1. triclinic MnCrO<sub>3</sub> in P-1: r2SCAN+rVV10 net spin moment 0.00 μ_B/atom
2. La3Lu5O12 in Pm: r2SCAN net spin moment 0.00 μ_B/atom